DFT results

When CuMg₂O₃ (copper magnesium oxide) in C2/m is calculated with DFT-r2SCAN, the total magnetic moment per atom is 0.00 μB per atom.